wet-etch step hydrolysing the Ge-H bond of GeH(SiH3)2-H (SiGe cluster model) with water and assisting H3PO4, 3 further explicit waters, etchant at 1 mol/L, direct path with no adduct by r2SCAN-D4/SMD//B3LYP-D4 (remark: this method missed its lab check) -> free energy of the pre-reaction complex with respect to the isolated reactants at 25 °C 32.7 kJ/mol, ΔG(separated reactants → TS) at 25 °C for Ge–H rupture accompanied by Ge–O formation and H transfer 139.3 kJ/mol, relative Gibbs energy of the post-reaction complex (25 °C, separated reactants as zero) 31.6 kJ/mol
clean In0.5Ga0.5As(110) surface, O atom (bonded to H and C) of intact adsorbed HCOOH, coverage 0.69 per nm² by r2SCAN ΔSCF on r2SCAN+rVV10 geometries (remark: its lab check passed, but had no case like this; the alloy is an ordered stand-in; less sure, as electrons probably drifted into a level that the hole pulls down) -> E_B(O 1s) (adsorbate-free surface E_vac = 0, calibrated to one experimental line) 538.96 eV
I adatom on CsCl-type RuSi(110) with a mixed Ru/Si termination and a preadsorbed Cl coverage of 7.2 nm⁻², 0.97 nm² cell by rev-vdW-DF2 (remark: the layer rearranges into a higher form than its reference, and a lower one may exist) -> net adsorbate charge (Bader partitioning of the electron density) -0.16 e, adsorption-induced work function change 0.00 eV, largest harmonic frequency of the adsorbed species 132 cm⁻¹
adsorbed Ni atom on free-standing monolayer 2H-WSe2 under 2% biaxial compressive strain by dielectric-dependent range-separated hybrid r2SCAN (remark: such values missed their lab check) -> (0/+) donor level above the valence band 0.45 eV, (0/+) donor level below the conduction band 2.21 eV, ε(+1/0) − E_vac -5.24 eV
Al-doped tetragonal (P42/nmc) HfO2 with Al on 12.5% of cation sites and compensating vacancies on 3.12% of O sites, clamped to the polar phase's (001) plane at -2% biaxial strain, in its own lowest orientation, one quasi-random Hf28Al4O62 cell by r2SCAN+rVV10 (remark: this method missed its lab check; a more distorted form of the stress-free polar phase is lower; the tetragonal cell is distorted, and is tetragonal only on average) -> film energy relative to the polar orthorhombic phase (Pca2_1) film -55.7 meV per formula unit
amorphous In-Zn-O with In:Zn = 2:1, In atom (bonded to 5 O; 3.06 Å from the defect) at interstitial H (charge -1; as a hydroxyl; nearest metals Zn at 2.4 Å, Zn at 2.5 Å, In at 2.7 Å, In at 2.8 Å and In at 3.0 Å) by HSE06 on r2SCAN geometries (remark: such values missed their lab check, which had only other elements; a learned potential made the glass; metals trap two of the electrons, and in HSE06 such forms are almost never as stable as charge +1; includes a lasting rearrangement of the glass) -> ¹¹⁵In quadrupole coupling C_Q (eQV_zz/h) 295 MHz
aqueous conversion of [Ce(C6H4O2)2(H2O)4]⁻ (distorted dodecahedral, doublet, ligand bound by 4 phenolic O) to [Ce(C6H4O2)2(H2O)2]⁻ (pentagonal pyramidal, doublet, ligand bound by 4 phenolic O), balanced by liquid water; ligand, in any protonation state: catecholate by PBE0-D3(BJ)/SMD//B3LYP-D4 with no outer waters (remark: not checked against measurements) -> standard Gibbs energy change (ΔG°, 25 °C) -6.8 kJ/mol
(111)-oriented β-PbF2 surface, reaction Pb(Me2amd)2* → Pb vacancy + Pb(Me2amd)2(g) (Me2amd = N,N'-dimethylacetamidinate) at a top Pb atom (originally bonded to 7 F), 1.35 nm² cell by HSE06-D3(BJ)//r2SCAN+rVV10 (remark: not checked against measurements; may include a rearrangement of the surface; the vacancy's form may be peculiar to r2SCAN+rVV10) -> energy to desorb the etch product 2.13 eV
Ru(0001), with a quarter layer of O in hcp hollows (2×2), C atom (in CH3; bonded to 3 H, and to Ru of the surface) of reacted Hf(MeCp)2Me(OMe) (split into C13H17HfO (on O) and CH3 (on Ru)), coverage 0.57 per nm² by PBEsol ΔSCF on r2SCAN+rVV10 geometries (remark: not checked against measurements; other products may be lower) -> core-level C 1s binding-energy shift (relative to C bonded to 3 H and Hf in gaseous Hf(MeCp)2Me(OMe), after adding the adsorbate-free surface's work function) -0.32 eV
zincblende aluminum arsenide (space group F-43m), O_As–Si_Al pair, charge 0, C3v symmetry, local vibrational mode: the 4th highest of 8, 2-fold degenerate, in a phonon gap by r2SCAN (remark: its lab check passed, but had no case like this) -> isotopic shift Δν in the harmonic approximation (³⁰Si relative to ²⁸Si at the Si atom of the defect) -2.0 cm⁻¹
Sb4 cluster adsorbed on clean RuO2(110), lowest flat-lying form by PBEsol (remark: the slab's magnetism may be an artefact) -> minimum Sb-Sb interatomic distance in the cluster 2.93 Å, distance to the nearest surface O atom 2.02 Å, Q_Bader of the cluster 2.58 e, cluster net spin magnetic moment from Hirshfeld analysis 0.0 μ_B, adhesion energy of the cluster to the support, without cluster relaxation energy (positive = attractive) 6.47 eV
one Re atom on free-standing monolayer 1H-MoSe2 with two neighbouring empty Se columns by rev-vdW-DF2 on r2SCAN+rVV10 geometries (remark: the same calculation in r2SCAN+rVV10 missed its lab check; the saddle is unconfirmed) -> relative energy of the permeation transition state (reference: isolated atom) -5.67 eV, transition-state energy of through-layer migration, adatom on the pristine layer as reference -4.27 eV
baddeleyite-type hafnium oxide, Mg_Hf–Ti_Hf pair, net spin 0 μB at charge -2 and 1 μB at charge -3 by HISS (remark: the pair isn't bound at some charges) -> offset ΔQ of the potential energy curve minima for charge states -2 and -3 1.66 amu^½ Å, max. atomic displacement, -2/-3 0.12 Å
cubic yttrium oxide, Al_Y–N_O pair, charge +4, C1 symmetry, local vibrational mode: the 4th highest of 6, mainly a stretch of O-Al by r2SCAN (remark: its lab check passed, but had no case like this) -> harmonic wavenumber ν̃ 737 cm⁻¹, harmonic frequency ω with an O atom 1.75 Å away from the defect's Al labeled as ¹⁸O instead of ¹⁶O 710 cm⁻¹
antipolar orthorhombic Pbca HfO2 with a gadolinium cation fraction of 6.25% and a compensating oxygen-vacancy concentration of 1.56% of O sites, clamped to the polar phase's (111) plane at 0% biaxial strain, in its own lowest orientation, one quasi-random Hf30Gd2O63 cell by LDA (remark: not checked against measurements) -> shortest edge length of the pseudo-cubic unit cell 5.001 Å, median of the three pseudocubic lattice parameters 5.028 Å, longest pseudocubic axis 5.183 Å
barium stannate (BaSnO3) (space group Pm-3m), cubic perovskite structure, in tension along [100], other stresses relaxed by r2SCAN (remark: not checked against measurements; in r2SCAN an instability sets in before the peak) -> engineering strain corresponding to the ideal tensile strength 22.5 %
acac ligand transfer from adsorbed Mo(acac)2 to the Mo(111) surface leaving adsorbed Mo(acac), acac: acetylacetonate by harmonic transition-state theory on rev-vdW-DF2 (remark: this method missed its lab check on barriers; an earlier saddle may be higher) -> 200 °C forward rate constant, log10(k/s⁻¹) 10.5, 300 °C forward rate constant, log10(k/s⁻¹) 10.9, 400 °C forward rate constant, log10(k/s⁻¹) 11.2, common logarithm of the rate constant of the back reaction in s⁻¹ per site, at 300 °C and unit coverages 9.1
vapor-phase conversion of TiHBr3 and AlH3 into TiH2Br2 and AlH2Br by exchange of ligands by collision-limit rate theory on PBE0-D3(BJ)//ωB97X-D3(BJ) (remark: not checked against measurements; no saddle was found, and the real rate may be far lower; the pair may be trapped as a complex) -> common logarithm of an upper bound on the second-order rate coefficient in cm³ molecule⁻¹ s⁻¹ at 100 °C in the infinite-pressure limit -13.7, common logarithm of an upper bound on the second-order rate coefficient in cm³ molecule⁻¹ s⁻¹ at 200 °C in the infinite-pressure limit -12.4, common logarithm of an upper bound on the second-order rate coefficient in cm³ molecule⁻¹ s⁻¹ at 300 °C in the infinite-pressure limit -11.6, common logarithm of an upper bound on the second-order rate coefficient in cm³ molecule⁻¹ s⁻¹ at 400 °C in the infinite-pressure limit -11.0
amorphous Ga-Zn-O with Ga:Zn = 2:1, O atom (neighbours Ga at 1.82 Å (which has 4 O), Ga at 1.89 Å (5 O), Ga at 2.00 Å (5 O)), defect-free, quenched sample 4, 1 eV broadening, energy scale calibrated to ZnO's measured peak by r2SCAN with a full core hole (remark: not checked against measurements; a learned potential made the glass) -> oxygen K-edge photoabsorption cross section at peak 1 of 3 1.18 Mb, σ_abs at O K-edge peak 2 of 3 0.70 Mb, O K-edge NEXAFS cross section at the 3rd of 3 maxima 0.40 Mb
SiH3CH3 adsorbate on tetragonal MoSi2(112) (Si termination) precovered with (CH3)3CN at 2.4 nm⁻², 1.65 nm² cell by optB88-vdW//rev-vdW-DF2 (remark: the same calculation in rev-vdW-DF2 missed its lab check on clean surfaces; the clean surface's cell may differ in width) -> coverage-induced change in adsorption energy from the clean surface (positive if weaker) -0.03 eV
vapor-phase conversion of WO2Cl2 and BBr3 into WO2BrCl and BBr2Cl by exchange of ligands by ωB97X-D3(BJ) -> r(W–Br) for the bond formed in the first product 2.39 Å, Mayer bond order of the new W-Br bond in the first product 1.09, partial atomic charge (Hirshfeld) on W in product 1 0.75 e, B–Cl internuclear separation for the new bond in the second-listed product 1.73 Å, Mayer bond order of the new B-Cl bond in the second product 1.36, Hirshfeld charge at the B center of the second product 0.11 e
platinum dialuminide (PtAl2) (space group Fm-3m), Al vacancy migration, self-diffusion by r2SCAN -> ground-state relaxation volume -5.5 Å3, relaxation volume ΔV_rel at the transition state -3.8 Å3
zincblende zinc selenide, V_Zn, in its lowest form at each charge by HSEsol (remark: not checked against measurements) -> defect relaxation volume in charge state -1 at E_F = E_VBM -13.1 Å3, trace of the relaxation volume tensor for q = -1, E_F at the CBM -23.8 Å3, change in formation energy per unit tensile biaxial strain in the (001) plane for charge state -1 with the Fermi level at the valence band maximum 45 meV/%, rate of change of the formation energy with uniaxial-stress tensile strain along [110], q = -1, Fermi energy at the valence band edge, lowest value over orientations 7 meV/%, maximum strain derivative of the defect formation energy over orientations, uniaxial tension along [110], charge state -1, Fermi level at the VBM 39 meV/%
W(NtBu)2(NMe2)2 adsorbed on bare GaN(10-10), coverage 0.55 per nm², intact by RPBE-D3//r2SCAN+rVV10 (remark: not checked against measurements) -> E_ad (negative values indicate attraction to the surface) -3.67 eV
AlN(0001), with OH on three in four of the top Al atoms and H2O on the rest, O atom (in a molecule with no bond to the surface; bonded to 3 H; donating 3 H bonds to O) of intact adsorbed H2O, coverage 1.00 per nm² by r2SCAN ΔSCF on r2SCAN+rVV10 geometries (remark: its lab check passed, but had no case like this; the slab has an unscreened polarization field; the surface is metastable, as it has a lower form; the slab's own field lowers the top's lines by roughly 0.55 eV against the substrate's) -> E_B(O 1s) (adsorbate-free surface E_vac = 0, calibrated to one experimental line) 538.15 eV
the aqueous cleavage of the Si-Si bond of SiH(OH)2-SiH3 (a cluster model of silicon) by water (helped by NH3), 3 further explicit waters, etchant at 1 mol/L, associative path by B3LYP-D4/C-PCM (remark: this method missed its lab check) -> increase in Gibbs energy at 25 °C across the pair of points setting the barrier in ωB97M-V 60.9 kJ/mol
Zn_5 on β-Si3N4(10-10) (4.5 NH2 nm⁻² and 4.5 NH nm⁻²), unreacted with the surface by rev-vdW-DF2 (remark: the same calculation in r2SCAN+rVV10 missed its lab check; the flat form isn't level) -> energy difference between heaped or upright and flat-lying structures (former minus latter) -0.65 eV
bare Co(0001), O atom (bonded to 3 Co of the surface) of the adsorbed product of the step OH* → O* + H* (earlier: OH is adsorbed alone), coverage 1.19 per nm² by r2SCAN+rVV10 (remark: the product may have lower forms) -> shortest O(adsorbate)–Co(surface) bond length 1.83 Å, longest O–Co(surf) bond length 1.89 Å, height along the surface normal, measured from the adsorbate-free slab's topmost heavy atom 1.2 Å
gaseous Si(iPr)4, name: tetraisopropylsilane by binary-encounter-Bethe (BEB) theory on G0W0 levels//ωB97X-D3(BJ) (remark: not checked against measurements) -> total electron-impact ionization cross section Q_ion(10 eV) 0.197 Å², total electron-impact ionization cross section Q_ion(12 eV) 1.17 Å², total electron-impact ionization cross section Q_ion(15 eV) 5.37 Å², total electron-impact ionization cross section Q_ion(20 eV) 14.8 Å², total electron-impact ionization cross section Q_ion(30 eV) 28.2 Å², total electron-impact ionization cross section Q_ion(50 eV) 38.4 Å²
elementary step CH3NH2* → CH2NH2* + H* on the Al/Cu-terminated θ-CuAl2(101) surface by harmonic transition-state theory on optB88-vdW//rev-vdW-DF2 (remark: the same calculation in rev-vdW-DF2 missed its lab check on barriers) -> 200 °C forward rate constant, log10(k/s⁻¹) -4.7, 300 °C forward rate constant, log10(k/s⁻¹) -1.8, 400 °C forward rate constant, log10(k/s⁻¹) 0.3, common logarithm of the rate constant of the back reaction in s⁻¹ per site, at 300 °C and unit coverages 0.7, reactive sticking coefficient at 300 °C (log10) -9.5
zinc-blende GaAs (space group F-43m), O on As's site next to Si on As's site, charge 0, Cs symmetry, local vibrational mode: the 2nd highest of 6 by RPBE at r2SCAN's lattice -> harmonic frequency calculated in the 64-atom host supercell with one k-point 397 cm⁻¹
MoO2Cl2 adsorbed on fluorinated bixbyite In2O3(111) with 10.1 F per nm², coverage 0.56 per nm², reacted: MoO2FCl2 (with F from the surface, on F and In) by ωB97M-V//r2SCAN+rVV10 (remark: not checked against measurements; one of several forms of this termination; other products may be lower) -> energy change on reactive adsorption of the gas-phase molecule (negative if exothermic) -1.71 eV